GGA-PBE predicts that N5 Ti4 (#12) has a density of 4.62 g/cm³, an energy above competing phases of 33 meV/atom, a cohesive energy of 6.77 eV/atom and a states at Fermi level of 0.22 per eV per atom.